Computed values

| Compound | Case | Method | Remark | Ga 1s XPS binding energy shift (initial-state approximation) referenced to the mean of all Ga sites in the defect-free film [eV] | ΔE$_B$(Ga 1s, initial state) with respect to the same site in the defect-free cell [eV] |
|---|---|---|---|---|---|
| indium gallium oxide (amorphous, 2 In per 1 Ga) | Ga atom (with a share of the trapped electrons; neighbours O at 1.86, 1.91 and 1.98 Å; nearest metal In at 2.62 Å; 2.75 Å from the defect) at an O vacancy holding one H (charge -1; as H on metal; the missing O was bonded to 2 In and 1 Ga; nearest metals In at 1.9 Å, In at 2.0 Å, Ga at 2.8 Å, In at 3.4 Å and In at 3.4 Å) | r²SCAN | not checked against measurements; a learned potential made the glass; it may ionize in a larger cell; metals trap two of the electrons, and in HSE06 such forms are almost never as stable as charge +1; includes a lasting rearrangement of the glass; without the cell's charged background, about 0.2 eV higher per unit of positive charge; with the core hole its sign may differ | -0.19 | -0.21 |
| amorphous In-Ga-Zn oxide (In:Ga:Zn = 2:1:2) | Ga atom (bonded to 4 O; 3.30 Å from the defect) at interstitial H (charge +1; as a hydroxyl; nearest metals Zn at 2.5 Å, Zn at 2.6 Å, In at 2.8 Å, In at 2.8 Å and In at 3.2 Å) | r²SCAN | not checked against measurements; a learned potential made the glass; includes a lasting rearrangement of the glass; without the cell's charged background, about 0.2 eV higher per unit of positive charge; with the core hole its sign may differ | 0.05 | -0.08 |
| amorphous In-Ga-Zn oxide (In:Ga:Zn = 2:3:1) | Ga atom (bonded to 4 O; 2.47 Å from the defect) at an O vacancy holding two H (charge +2; as one H on metal and a hydroxyl; the missing O was bonded to 1 In and 2 Ga; nearest metals Ga at 1.8 Å, In at 2.2 Å, Ga at 2.5 Å, Ga at 3.4 Å and Ga at 3.8 Å) | r²SCAN | not checked against measurements; a learned potential made the glass; without the cell's charged background, about 0.2 eV higher per unit of positive charge; with the core hole its sign may differ | 0.14 | 0.47 |
| amorphous In-Ga-Zn oxide (In:Ga:Zn = 1:4:1) | Ga atom (bonded to 4 O; 3.02 Å from the defect) at interstitial H (charge +1; as a hydroxyl; nearest metals Ga at 2.3 Å, Zn at 2.4 Å, Zn at 2.4 Å, Ga at 2.7 Å and Ga at 3.0 Å) | r²SCAN | not checked against measurements; a learned potential made the glass; without the cell's charged background, about 0.2 eV higher per unit of positive charge; with the core hole its sign may differ | 0.12 | -0.21 |